ClGa₂N (P6̄m2, No. 187), at 2 GPa by rev-vdW-DF2 -> mean atomic volume 18.9 A^3/atom
Fe2Co3Pt3 (P-4m2) by EAM (force field) -> B0 203 GPa